## orthorhombic SrMnTiSe4 in Imma, no. 74
PET-OMat-S (machine-learned potential) results
wavenumber of the lowest-lying optical phonon at the Brillouin zone centre (negative if imaginary): -81.84 cm⁻¹